DFT results

F adsorbed on clean Ru(10-10), coverage 26.2 nm⁻², 0.92 nm² surface cell; r2SCAN+rVV10 (remark: a rebuilt layer, which a real surface needn't reach; from a provisional projection; its electronic state is in doubt; r2SCAN+rVV10's magnetism here may be an artefact); initial (pre-modification) average ICOHP of the surviving Ru–Ru back bonds of a lifted surface Ru that gains 6 F from the added atoms -1.46 eV; mean ICOHP of the surviving back bonds to ruthenium after modification, for a lifted surface ruthenium atom bonded to 6 of the added fluorine atoms -0.07 eV